| Crystal | Symmetry | System | Method | Remark | Surface energy γ [J m⁻²] |
|---|---|---|---|---|---|
| Sc6Sn2O | Fm-3m | (111) surface, 20.5 Å film | PBEsol | - | 1.28 |
| Sc2Pd2Ga (0 0 1) surface | Immm, orthorhombic | 11.5 Å film | HSE06 | doubtful: it includes the strain energy of another functional's geometry | 1.39 |
| heazlewoodite-type Ni3Se2 (10-10) surface | - | 10.3 Å film | r²SCAN+rVV10 | - | 1.21 |
| SrLaO4 (0 1 0) surface | Cm, monoclinic | 6.1 Å film | PBEsol | - | 0.76 |
| LaAgInGa (1 1 0) surface | F-43m, cubic | 12.6 Å film | WC | doubtful: it includes the strain energy of another functional's geometry | 0.93 |
| Cs2IrCl4Br2 (1 0 0) surface | I4/mmm, tetragonal | 3.7 Å film | N12 | doubtful: it includes the strain energy of another functional's geometry | 0.07 |
| MgAg3Ga3 (10-11) surface | R-3m, rhombohedral | 12.6 Å film | PET-OMAD-S (machine-learned potential) | - | 0.63 |
| CsAuSe3 (0 0 1) surface | C2/c, monoclinic | 14.1 Å film | PET-MAD-S 1.6 (machine-learned potential) | - | 0.13 |
| BaCu2GaS4 | I-42m | (100) surface, 15.8 Å film | PBEsol | doubtful: the cell's symmetry or starting geometry may have kept it from a lower structure | 0.37 |
| CsUAuTe3 (1 1 0) surface | Cmcm, orthorhombic | 4.2 Å film | r²SCAN | doubtful: it includes the strain energy of another functional's geometry | 0.42 |
| Ta3Al2C (0 0 1) surface | P4132, cubic | 5.3 Å film | LDA | doubtful: it includes the strain energy of another functional's geometry | 3.29 |
| Sb4Se3Te3 (1 0 0) surface | Immm, orthorhombic | 8.5 Å film | r²SCAN+rVV10 | doubtful: it includes the strain energy of another functional's geometry | 0.36 |
| rock-salt AgCl | Fm-3m | (001) surface, 10.9 Å film | PBEsol | - | 0.19 |
| ScCuIn | P63/mmc | (11-20) surface, 6.7 Å film | r²SCAN | - | 1.48 |
| GaAlAsSb (0 1 0) surface | Pmm2, orthorhombic | 18.8 Å film | HISS | doubtful: it includes the strain energy of another functional's geometry | 0.69 |
| ScPdP (10-10) surface | P-62m, hexagonal | 22.6 Å film | HSE06 | doubtful: it includes the strain energy of another functional's geometry | 1.77 |
| Nb3As2P (0 1 0) surface | Imm2, orthorhombic | 15.2 Å film | HSE06 | doubtful: it includes the strain energy of another functional's geometry | 2.79 |
| NbW2 (1 0 0) surface | Cmmm, orthorhombic | 4.8 Å film | PBEsol | - | 3.85 |
| LaCuO3 (1 1 0) surface | Pbcm, orthorhombic | 7.6 Å film | vdW-DF3-opt2 | doubtful: it includes the strain energy of another functional's geometry | 1.22 |
| BaCrO4 (1 0 0) surface | I41/amd, tetragonal | 7.8 Å film | r²SCAN | - | 0.27 |
| TaNiGa (11-20) surface | P-6m2, hexagonal | 10.3 Å film | r²SCAN | - | 2.28 |
| Nb2V2CN3 | P3m1 | (11-20) surface, 5.8 Å film | HSE06 | doubtful: it includes the strain energy of another functional's geometry | 2.42 |
| Ag4SnSb (1 1 0) surface | P4/mmm, tetragonal | 7.8 Å film | r²SCAN+D3(BJ) | - | 0.67 |
| LaZnAl (0 0 1) surface | C2/m, monoclinic | 10.9 Å film | LDA | doubtful: it includes the strain energy of another functional's geometry | 0.93 |
| Hg3STe2 | Cmc21 | (100) surface, 13.4 Å film | LDA | doubtful: it includes the strain energy of another functional's geometry | 0.34 |
| WRh (1 1 0) surface | P4/mmm, tetragonal | 5.8 Å film | LDA | doubtful: it includes the strain energy of another functional's geometry | 3.68 |
| Ba2As (1 1 0) surface | Fm-3m, cubic | 10.9 Å film | r²SCAN | - | 0.47 |
| CaIrGa4 (0 0 1) surface | Pmma, orthorhombic | 13.8 Å film | HSE06 | doubtful: it includes the strain energy of another functional's geometry | 1.08 |
| ZnO2 (0 0 1) surface | Pa-3, cubic | 4.9 Å film | MACE-MPA-0 (machine-learned potential) | - | 0.48 |
| MgSn2 | C2/m | (001) surface, 8.6 Å film | PBEsol | - | 0.42 |
| Pd5Ag | P4/mmm | (101) surface, 10.7 Å film | PBEsol | - | 1.77 |
| CaNi4Ge6 | I-42m | (001) surface, 8.7 Å film | HSE06 | doubtful: it includes the strain energy of another functional's geometry | 0.71 |